Simulation summary

r²SCAN predicts that an O atom (of a hydroxyl; neighbours Ga at 1.90 Å (which has 4 O), In at 2.28 Å (6 O), In at 2.56 Å (7 O); H at 0.979 Å; 0.98 Å from the defect) at interstitial H (charge +1; as a hydroxyl; nearest metals Ga at 2.4 Å, In at 2.7 Å, Ga at 3.0 Å, Ga at 3.0 Å and In at 3.1 Å) in amorphous indium gallium oxide with an atomic In:Ga ratio of 1:1 (remark: such values missed their lab check; a learned potential made the glass; the sign means little, as η is near 1) has a ¹⁷O quadrupole coupling constant (C_Q) of 5.99 MHz and an asymmetry parameter η of the electric field gradient tensor of 1.
r2SCAN+rVV10//rev-vdW-DF2 gives SiF(ads) on TiSi₂(021) (C49 structure, Si termination, a < c < b) (remark: the same calculation in rev-vdW-DF2 missed its lab check) a ΔE_form with HF, SiH₄ and H₂ gases as the energy reference of -1.87 eV.
r2SCAN-D4//ωB97X-D3(BJ) predicts that the dissociative attachment process e + TiFCl → F⁻ + TiCl in the gas phase (remark: not checked against measurements) has a reaction threshold energy from thermochemistry at 0 K of 3.11 eV.
r2SCAN+rVV10 predicts that the reaction SiMe3(NMe2) → SiC5H15N(H)* (in which the surface's O-H bond parts, with what it took from the surface in brackets; SiMe3(NMe2) = (dimethylamino)trimethylsilane) on OH/H₂O-terminated GaN(0001), with OH on 3/4 and H₂O on 1/4 of the topmost Ga atoms (1.05 nm² cell) (remark: the polar slab has an unscreened field; the slab has a lower form) has a length of the new N-H bond in the product of 1.08 Å.
r2SCAN + Boltzmann transport with a constant mean free path predicts that As1 In2 Pt8 [P4/mmm] (r2SCAN structure) (remark: this method missed its lab check) has an apparent carrier conc. n_Hall at 295 K (from magnitude of avg. RH) of 0.804 ×10²² cm⁻³ and a Hall mobility per nm of mean free path at 295 K of 3.64 cm²/Vs.
B2GP-PLYP-D3(BJ)//ωB97X-D3(BJ) gives the gas-phase DI channel e⁻ + CH₂FCN → 2e⁻ + CH₂CN⁺ + F (parent molecule: fluoroacetonitrile) (remark: this method's mean absolute error is over its lab check's limit) a reaction threshold energy from thermochemistry at 0 K of 14.34 eV.
ωB97M(2)//PBE0-D3(BJ) predicts that the gas-phase reaction BMe2(OtBu) → BMe2(OH) + Me2C=CH2 (remark: not checked against measurements) has a single-step enthalpy barrier at 298 K of 232.5 kJ/mol.
LDA predicts that AlN, layered hexagonal, buckling suppressed by constraint, Sc dopant on 8.33% of cation sites (clamped to the wurtzite phase's (0001) plane at -1% biaxial strain, one quasi-random Al44Sc4N48 cell) (remark: not checked against measurements) has a lattice constant a of 3.094 Å and a unit-cell parameter c of 4.410 Å.
LC-ωPBE-D3(BJ)/SMD//B3LYP-D4 predicts that the aqueous oxidation of the Si-H bond of Si(OSiH3)(SiH3)(OH)-H (a cluster model of silicon with oxygen) by H2O2 (3 further explicit waters, etchant at 1 mol/L, multistep oxidation) (remark: this method missed its lab check; the change with temperature is unreliable) has a log₁₀(k_TST/s⁻¹) per bond (80 °C, [etchant] = 1 M) of -9.1.
TASK gives a Si vacancy near the interface of SiO2 on 4H-SiC(11-20) (6.8 Å into the 4H-SiC from interface 2, at a site bonded to 4 C) (remark: one site in one model; the same calculation in HSE06 missed its lab check) an Et − Ev (-1/-2), 4H-SiC of 2.00 eV, an Et − Ev (-2/-3), 4H-SiC of 2.41 eV and an Et − Ev (-3/-4), 4H-SiC of 2.91 eV.
transition-state theory on rev-vdW-DF2//r2SCAN+rVV10 predicts that the reaction O-H* + Mo(NMe2)4 → O-Mo(NMe2)3* + HNMe2 (Mo(NMe2)4 = tetrakis(dimethylamido)molybdenum) at a full inhibitor layer of acetic acid (bound by AcOH + OH* → C2H3O2* + H2O; 3.4 per nm²), less one molecule per cell, on amorphous SiO₂ with 4.1 OH per 100 Å² of surface (1.45 nm² cell, gas at 10 Pa) (remark: not checked against measurements; from a constrained structure, not a true saddle; one patch of a glass that a learned potential made; the slab has a lower form; with estimated vibrations) has a log10 of the site-normalized net reaction rate in s⁻¹ at 150 °C, with competing channels neglected of -0.2, a log10 of the site-normalized net reaction rate in s⁻¹ at 250 °C, with competing channels neglected of -1.1 and a log10 of the site-normalized net reaction rate in s⁻¹ at 350 °C, with competing channels neglected of -1.7.
r2SCAN+rVV10 gives the reaction F(g) → F(surface) on TiN(111), with a full layer of O in the places of the next N, after adsorbing 9.7 F per nm² (0.93 nm² cell) (remark: not checked against measurements; a rebuilt layer, which a real surface needn't reach) an average reaction energy from zero to this coverage of -4.64 eV.
B2GP-PLYP-D3(BJ)//ωB97X-D3(BJ) predicts that gaseous GeMe2I (name: iododimethylgermanium) (remark: not checked against measurements) has a vertical IP of 7.63 eV, an adiabatic ionization potential of 6.72 eV and an adiabatic EA of 2.17 eV.
scalar-relativistic LDA gives an isolated pair of neutral Al and S atoms (lowest electronic state found, relative to the separate atoms) (remark: not checked against measurements) a pair potential V(r) at r = 0.9 Å of 79.83 eV, a pair potential V(r) at r = 1 Å of 53.94 eV, a pair potential V(r) at r = 1.1 Å of 36.10 eV, a pair potential V(r) at r = 1.2 Å of 23.00 eV, a pair potential V(r) at r = 1.3 Å of 13.35 eV and a pair potential V(r) at r = 1.4 Å of 6.475 eV.
HSE06 ΔSCF predicts that a Si atom (bonded to 3 O at 1.61 to 1.66 Å and 1 Si at 2.52 Å; 1.2 Å from the defect's centre; 2.4 Å into the amorphous SiO2 from the Si0.75Ge0.25/SiO2 interface at the channel's upper face) at an O vacancy (charge 0; 2.2 Å into the amorphous SiO2 from the Si0.75Ge0.25/SiO2 interface at the channel's upper face) in a stack of HfO₂/SiO₂ on s-Si₀.₇₅Ge₀.₂₅(001) (pseudomorphic to Si) (remark: atoms' shifts narrowly missed their lab check; one small model of the interface; the alloy is an ordered stand-in; the frozen core made Si's shifts 12% too large in test molecules) has an EB(Si 2p, with defect) − EB(Si 2p, same atom without defect) of -0.70 eV.
r2SCAN-D4//ωB97X-D3(BJ) gives WF(NH₂) → W(NH₂) + F (gas phase) (remark: not checked against measurements; a ground state's spin is unsure) a 0 K bond dissociation energy of 6.12 eV.
transition-state theory on r2SCAN+rVV10 gives the reaction O-H* + Hf(MeCp)2Me2 → O-Hf(MeCp)Me2* + MeCpH (Hf(MeCp)2Me2 = dimethylbis(methylcyclopentadienyl)hafnium) at a full inhibitor layer of butanethiol (bound by BuSH + OH* → C4H9S* + H2O; 3.3 per nm²) on amorphous HfO2 with 6.7 OH per nm² (1.19 nm² cell, gas at 10 Pa) (remark: not checked against measurements; a higher saddle may lie on the way; a surface atom is drawn up, over an unknown barrier; an unconfirmed saddle; one patch of a glass that a learned potential made; with estimated vibrations) a log10 of the pre-exponential factor for the reaction from the adsorbed state in s⁻¹ at 250 °C of 11.9 and a log10(k/s⁻¹) from the adsorbed state at 250 °C of -16.8.
optB88-vdW//rev-vdW-DF2 gives *N₂H₄ + *Cl → *NH₂NH + *HCl on Rh(211) (remark: the same calculation in rev-vdW-DF2 missed its lab check; freeing the products takes more than this barrier; a reactant or product has no intact minimum) a reaction barrier referenced to the separately adsorbed reactants of 1.63 eV.
ωB97X-D3(BJ) predicts that the product complex of the gas-phase ligand exchange Co(tmeda)Cl2 + AlH3 → CoH(tmeda)Cl + AlH2Cl (quartet; tmeda: tetramethylethylenediamine) has a summed atomic spin populations Σρ_spin of the reactant 1 fragment of 2.85.
r2SCAN+rVV10 gives a gain peak (mostly the Si-H stretch of SiH bonded to three Si) in the infrared difference spectrum (after less before, reacting groups only, field normal to the surface, 20 cm-1 line width) of the step Cl* + H* → HCl(g) (at two bonded surface atoms (Si-Cl and Ge-H)) on otherwise H-covered Si(110) (1.3 nm² cell) (remark: not checked against measurements; this method's intensities are noisy on Si and Ge, and weak ones by twofold or more; the product may have lower forms) an IR intensity increase ΔI per cell, as one line of the same peak height of 28 km/mol.
PBEsol on r2SCAN+rVV10 geometries gives a free-standing (001) film of 6 cation layers cut from tetragonal (P42/nmc) Hf0.5Zr0.5O2 (indexed on a 3.6 × 3.6 × 5.2 Å cell, Hf and Zr in alternate planes, with 2 HF taken up on each face per 26 Å² cell) (remark: not checked against measurements; it may have no barrier to the lower form; only metastable) a surface energy per unit area (mean of both faces, relative to the crystal and free HF at 0 K) of -0.6 J m-2, a relative energy (references: bulk monoclinic P21/c and free HF, 0 K) of -40.3 meV per cation and a total-energy change on adsorption per HF added to the pristine slab (negative if stabilizing) of -1.557 eV.
LAK on r2SCAN geometries predicts that the R3m phase of InGaZnO₄ with antimony impurities occupying 6.25% of the indium lattice sites (7.7×10²⁰ per cm³) (crystal with Ga and Zn in separate layers, periodic array of neutral dopants, at the undoped r2SCAN lattice, no spin-orbit coupling) (remark: not checked against measurements) has a computed average in-gap impurity band energy relative to the VBM of 1.61 eV, a computed E_min − E_VBM for the impurity band in the gap of 1.34 eV, a computed high-energy edge of the impurity band in the forbidden gap, measured from the top of the valence band of 1.66 eV, a filling fraction of the dopant-induced band in the gap of 100 %, a Sb site-projected character of the impurity band (IB) within the bandgap of 31 % and a total projected weight of the in-gap impurity states on Sb's neighbors of 50 %.
RPBE gives titanium aluminium carbide 312 [P6₃/mmc] (remark: not checked against measurements) a (ħω_p,a)² of 14.0 eV² and a squared Drude plasma frequency (ħω_p)² along c of 2.44 eV².
r2SCAN-D4//ωB97X-D3(BJ) predicts that gaseous ScOCl (name: chlorooxoscandium) (remark: not checked against measurements) has a vertical IP of 9.83 eV, an adiabatic ionization potential of 9.46 eV, an EA_v of 1.22 eV, an adiabatic EA of 1.34 eV and a vertical photodetachment energy of the anion of 1.38 eV.
r2SCAN+rVV10 predicts that the reaction MoO2Cl2 → MoO2Cl* + Cl* on hydroxylated monoclinic ZrO2(-111), with 4.5 bridging OH per nm² (1.33 nm² cell) (remark: other bonds change too) has a transition-state Bader charge of the reacting Zr atom of 2.67 e, a transition-state Bader charge of the reacting O atom of -1.09 e, a transition-state Bader charge of the reacting Mo atom of 2.61 e and a transition-state Bader charge of the reacting Cl atom of -0.70 e.
r2SCAN+rVV10 predicts that Pca2₁ ZrO₂ with La on 12.5% and Ta on 12.5% of the cation sites (stress-free, one quasi-random Zr24La4Ta4O64 cell, single domain, axis 1 the long one and 3 along the polarization as counted from fluorite) (remark: not checked against measurements; the polar phase is strongly distorted; uncertain, as one strain is very soft; functionals disagree widely) has a d33 of -32.0 pm/V.
rev-vdW-DF2 predicts that an ordered monolayer of the thiol C11H25NS (R-SH → RS* + ½ H2, R = 11-aminoundecyl) on pristine (111) facet of Au (3.92 molecules per nm², 2 per cell) (remark: without the metal adatoms that real thiolates bind; without the herringbone reconstruction) has a N_gauche in the tails of 0 per cell, an average number of bonds anchoring the adsorbate to the surface of 2 per molecule and an avg. bond length, adsorbate S to substrate Au of 2.47 Å.
r2SCAN-D4//ωB97X-D3(BJ) gives the gas-phase dissociative ionization e⁻ + CF3CF=CHF → CF3CFCH⁺ (rearranged) + F + 2 e⁻ (parent molecule: (Z)-1,2,3,3,3-pentafluoropropene) a reaction threshold energy from thermochemistry at 0 K of 12.82 eV.
GGA-PBEsol gives wurtzite Al₀.₆₇Sc₀.₃₃N carrying Ti on the cation sublattice at 2.08% site occupancy and C on the anion sublattice at 2.08% site occupancy (stress-free, one quasi-random Al31Sc16TiCN47 cell, lowest unconstrained path found for polarization reversal in 48 formula units) (remark: not checked against measurements) an energy barrier to polarisation reversal, ΔEb of 56.6 meV per formula unit.
ωB97M-V/SMD//B3LYP-D4 gives the aqueous cleavage of the Ge-Si bond of Ge(OSiH3)3-SiH3 (a cluster model of SiGe under its native oxide) by OH⁻ (3 further explicit waters, etchant at 1 mol/L, associative path) (remark: this method missed its lab check; ωB97M-V's barriers for Ge and SiGe are far above those from measured etch rates) a ΔG‡(25 °C, largest rise from reactants or any earlier minimum) of 106.7 kJ/mol, a log₁₀(k_TST/s⁻¹) per bond (25 °C, [etchant] = 1 M) of -5.9 and a base-10 logarithm of the second-order rate constant per bond in L/(mol·s) from the Eyring equation at 25 °C and infinite dilution of -3.4.
r2SCAN+rVV10 gives an MFM capacitor at 0 V (ferroelectric: tetragonal P4mm PbTiO₃ (001), both electrodes: Pt (001)) (17 cation planes thick, ending in PbO, at -1% biaxial strain, fcc Pt strained to fit the film, abrupt single-domain model, at the interface that the polarization points toward) (remark: not checked against measurements) an interplanar distance from the film's interfacial cation layer to the nearest electrode plane of 2.69 Å, an out-of-plane buckling of the electrode's atomic layer adjacent to the film of 0.09 Å, a σ_Bader (electrode half next to the interface) of -2.27 e/nm², a mean Bader charge q_Bader of the film's outermost O of -1.16 e and a maximum protrusion of film oxygen beyond the film's outermost cations of -0.55 Å.
r2SCAN+rVV10 predicts that 5-atom Pt nucleus on an Ag(111) substrate (lowest flat-lying form) has a shortest Pt-Pt distance in the cluster of 2.52 Å, a distance to the nearest surface Ag atom of 2.62 Å, a sum of the Bader charges of the cluster atoms of -1.07 e, a sum of the Hirshfeld spin moments of the cluster atoms of 0.0 μB and an adhesion energy of the cluster to the support, without cluster relaxation energy (positive = attractive) of 9.75 eV.